Calculated properties

Zn(C2H5)(acac)(ads) on Pt(111), acac: acetylacetonate; r²SCAN+rVV10//rev-vdW-DF2 (remark: the same calculation in rev-vdW-DF2 missed its lab check; a bond is so stretched that an adsorbate may be little more than its pieces; a pose with a barely broken bond is lower; some starts fell apart, so it may be short-lived); binding energy to the surface (negative if bound) -3.24 eV; formation energy referenced to solid Zn and gas-phase CH4, H2O and H2 4.63 eV
(0001) face of β-Si3N4 bearing 6.0 NH2 and 6.0 NH per 100 Å², reaction Ta-N-H* + Si2Cl6 → Ta-N-Si(SiCl3)Cl2* + HCl (next cycle's ligand exchange; following N-H* + TaCl5 → N-TaCl4* + HCl and then N-TaCl4* + NH3 → N-TaCl3(NH2)* + HCl and then N-TaCl3(NH2)* + NH3 → N-TaCl2(NH2)2* + HCl and then N-TaCl2(NH2)2* + NH3 → N-TaCl(NH2)3* + HCl and then N-TaCl(NH2)3* + NH3 → N-Ta(NH2)4* + HCl; the grafted Ta is bonded to one NH of the surface; SiCl3 = trichlorosilyl), calculated in a cell of 1.50 square nanometers; r²SCAN+rVV10; highest occupied orbital energy E_HOMO of the unreacted slab (vacuum level at zero) -4.36 eV; pre-reaction slab LUMO (vs. vacuum) -0.98 eV
reaction HiPr-amd* → iPr-amd* + H* on Ni/Si-terminated NiSi(010) (axes b < a < c), HiPr-amd: N,N'-diisopropylacetamidine, iPr-amd: N,N'-diisopropylacetamidinate; r²SCAN+rVV10//rev-vdW-DF2 (remark: not checked against measurements); reaction energy with each species adsorbed separately -0.47 eV
aqueous conversion of [Ba(C2O4)(H2O)8] (capped square antiprismatic, singlet, ligand bound by 1 carboxyl O) to [Ba(C2O4)(H2O)7] (dodecahedral, singlet, ligand bound by 1 carboxyl O), balanced by liquid water; ligand, in any protonation state: oxalate; ωB97M-V/SMD//B3LYP-D4 with 12 explicit outer waters and a learned potential's vibrations (remark: not checked against measurements; unsure by about 10 kJ/mol); ΔG°(25 °C) 12.0 kJ/mol
hydroxylated alpha-Al2O3 (0001) surface with 15.3 bridging OH groups per square nanometre, reaction O-H* + Cu(dmap)2 → O-Cu(dmap)* + Hdmap (first ligand exchange; dmap = 1-dimethylamino-2-propoxo), cell cross-section 1.37 nm² parallel to the surface; ωB97M-V//r²SCAN+rVV10 (remark: r2SCAN+rVV10 missed its lab check on barriers; a higher saddle may lie on the way); Ea (relative to the adsorbed state) 1.13 eV; ΔETS with reactants at infinite separation as reference -0.69 eV; energy barrier of the reverse surface reaction, from adsorbed products 0.13 eV; overall activation energy, largest rise from any state to a later one, with desorption included 1.89 eV
bare (0001)-oriented cobalt surface, surface Co atom (bonded to 9 Co, and to S of the adsorbate; 0.1 Å above the adsorbate-free surface's top heavy atom; one of 2 alike) beside intact adsorbed PhSH, at a coverage of 1.19/nm²; r²SCAN ΔSCF on r²SCAN+rVV10 geometries (remark: its lab check passed, but had no case like this; its calibration, in a metal, may not carry over; at best metastable, as a reacted form is lower; about the mean of a spin-split line); Co 2p3/2 binding energy (referenced to the Fermi level, calibrated to one measured line) 778.34 eV
SiHCl3 on Si-terminated C54 TiSi2(111) with preadsorbed CH3CH(CH3)O (4.4 nm⁻²), 1.36 nm² of surface per periodic cell; r²SCAN+rVV10//rev-vdW-DF2 (remark: the same calculation in rev-vdW-DF2 missed its lab check on clean surfaces; the surface itself rearranges; the layer rearranges into a lower form than its reference; a pose with a barely broken bond is lower; an adsorbed state may be short-lived; the search may have missed a lower arrangement of the layer); ΔΔE_ads vs. clean surface (positive = weaker binding) 0.08 eV
(CH3)2NNH2* → CH3N(CH2)NH2* + H* on Cp-precovered Mo(110) (2.3 Cp/nm²), 1.75 nm² of surface per periodic cell; harmonic transition-state theory on RPBE//rev-vdW-DF2 (remark: any barrier to entering the layer is left out; may be too fast, as any rise to the separated fragments isn't counted); log10(reaction probability per collision from the gas) at 300 °C, site blocking by the layer ignored -14.9
As2Se3 (amorphous), one NO molecule, lowest-energy solute site in one amorphous cell, centred 2.7 Å from the nearest atom of the solute-free host, minimum solute–host separation r(N–Se) = 2.91 Å; r²SCAN on r²SCAN+rVV10 geometries (remark: not checked against measurements; a learned potential made the glass; the search can miss sites where the gas takes an electron or reacts); solution energy (relative to the free gas, negative if bound) -0.06 eV
alpha-Ge, As_{Ge}-Va_{Ge} pair, total spin moment of 0 μB in the -1 charge state and 1 μB in the -2 charge state; HISS (remark: the spin is unsure; such values missed their lab check); PL band width W(0 K) for electron capture by the -1 state 0.09 eV; emission FWHM at 0 K for hole capture in charge state -2 0.06 eV
amorphous In-Zn oxide (In:Zn = 1:2), Zn atom (bonded to 4 O; 2.60 Å from the defect) at an O vacancy holding two H (charge 0; as two H on metals; the missing O was bonded to 1 In and 3 Zn; nearest metals Zn at 1.8 Å, In at 1.8 Å, Zn at 2.2 Å, Zn at 2.7 Å and In at 3.2 Å); LAK on r²SCAN geometries (remark: such values missed their lab check; a learned potential made the glass); ⁶⁷Zn C_Q -14.9 MHz
amorphous InGaZnO_x (In/Ga/Zn molar ratio 3/2/1), O atom (bonded to 1 In, 2 Ga and 1 Zn; 2.46 Å from the defect) at an O vacancy holding one H (charge -1; as H on metal; the missing O was bonded to 2 In, 1 Ga and 1 Zn; nearest metals Zn at 1.8 Å, Ga at 2.0 Å, In at 2.2 Å, In at 2.6 Å and In at 3.3 Å); LAK on r²SCAN geometries (remark: such values missed their lab check; a learned potential made the glass; it may ionize in a larger cell; metals trap two of the electrons, and in HSE06 such forms are almost never as stable as charge +1; includes a lasting rearrangement of the glass); ¹⁷O quadrupolar coupling constant C_Q 3.04 MHz
polar orthorhombic (Pca21) ZrO2 with Gd on 12.5% of the cation sites and compensating vacancies on 3.12% of the O sites, (111) film, biaxial strain ε = +2%, one quasi-random cation arrangement in a Zr28Gd4O62 cell; r²SCAN+rVV10 (remark: the polar phase is strongly distorted; a more distorted form of the stress-free polar phase is lower); mean polar shift of the anions from ideal fluorite positions 0.206 Å
gaseous MnEt(CO)3, name: tricarbonyl(ethyl)manganese; ωB97M-V//ωB97X-D3(BJ) (remark: not checked against measurements; a ground state's spin is unsure); adiabatic IE with rearrangement upon ionization 6.85 eV
3C-SiC, Si_{i}, 3C polytype, charge +2, spin 1, about C3v symmetry, nucleus: Si with 4 C at 1.83 Å and 6 Si at 2.38 to 2.40 Å, part of the defect and with the most spin; HSE06 (remark: the ground state is unsure; the cell is far too small for this state; the isotropic part lacks core polarization); isotropic ²⁹Si hyperfine parameter A_iso -2.16 MHz; ²⁹Si anisotropic hyperfine parameter b (with A∥ = a + 2b) 1.07 MHz
interstitial O at the (114)[1-10] symmetric tilt grain boundary in C11b MoSi2, one solute atom per 0.81 nm²; RPBE (remark: not checked against measurements; the fracture surfaces are metastable); Rice-Wang embrittlement energy per solute atom, signed negative for embrittlers and positive for cohesion enhancers, solute not redistributed after cleavage -1.80 eV
a free-standing (100) film of 6 cation layers cut from polar orthorhombic (Pca21) ZrO2, polar axis c, with 2 × (O replaced by NH) on each face per 26 Å² cell; HSE06 on r²SCAN+rVV10 geometries (remark: not checked against measurements; the bare film is only metastable; sensitive to the arrangement of H); ionisation potential shift relative to the clean slab (measured from the bulk valence band maximum, averaged over the two faces) -1.96 eV
reaction AlI3* + NiCl2* → AlClI3* + NiCl* on the Al-terminated NiAl(100) surface; harmonic transition-state theory on rev-vdW-DF2 (remark: this method missed its lab check on barriers; close to its periodic image, so may depend on the cell's size; further bonds break past the saddle); log10 k_fwd (s⁻¹ per site, unit coverages) at 200 °C 7.0; log10 k_fwd (s⁻¹ per site, unit coverages) at 300 °C 7.9; log10 k_fwd (s⁻¹ per site, unit coverages) at 400 °C 8.5
amorphous In-Zn oxide (In:Zn = 5:1), In atom (bonded to 5 O at 2.07 to 2.37 Å), defect-free, quenched sample 4; r²SCAN (remark: such values missed their lab check, which had only other elements; a learned potential made the glass); ¹¹⁵In C_Q -191 MHz; electric field gradient asymmetry parameter 0.77
HfZrO4 in Pc, Cr on Hf's site, polar orthorhombic phase, Hf and Zr in alternate (001) planes, charge -2, spin 2, about C1 symmetry, nucleus: Cr with 5 O at 2.05 to 2.28 Å, part of the defect and with the most spin; PBEsol on HSE06 geometries; spin density integrated over the atom's Voronoi cell 3.603 electrons
decomposition of surface-bound RhCl3 to surface-bound RhCl2 and Cl on Si-terminated MnP-type RhSi(011) (b < a < c) bearing an I precoverage of 8.2 per nm², 1.58 nm² of surface per periodic cell; harmonic transition-state theory on optB88-vdW//rev-vdW-DF2 (remark: the same calculation in rev-vdW-DF2 missed its lab check on clean surfaces' barriers; the saddle has no imaginary mode on a rigid slab; may be too fast, as any rise to the separated fragments isn't counted); log10(reaction probability per collision from the gas) at 300 °C, site blocking by the layer ignored 0.0
Ru(C2H5)Cp(CO)2_ads → Ru(CH3CH)Cp(CO)2_ads + H_ads on Ru(10-15) precovered with 8.9 nm⁻² CO, 1.69 nm² of surface per periodic cell; RPBE//rev-vdW-DF2 (remark: the reactant is unbound in this method, so this means little; the top lies below the separated reactants or products); ETS − EIS, with the adsorbed reactant as initial state -0.25 eV
aqueous [Cu(C3H4N2)2(OH)(H2O)2]⁺, square pyramidal, doublet, ligand bound by 2 ring N, protonated at ring N ×2; ligand, in any protonation state: imidazole; ωB97M-V/SMD//B3LYP-D4 with 12 explicit outer waters; sum of IAO charges on the outer-shell water molecules 0.05 e
amorphous SiOₓ with x = 1.5 (modelled as Si44O66), reaction Si-Si + HCl → Si-Cl + H-Si of one molecule with one Si-Si bond, at one 2.42 Å bond picked for a low product, with the attacked Si bonded to 2 O and 2 Si, and the leaving Si to 2 O and 2 Si at angles of 102°, 111° and 117° to the bond; r²SCAN+rVV10 (remark: the glass is a bond-switching model); ZPE correction to the energy of the reactant complex (relative to the isolated molecule and pristine glass) 0.06 eV; ZPE-corrected minus uncorrected reaction energy (both measured from the free gas and the empty glass) 0.09 eV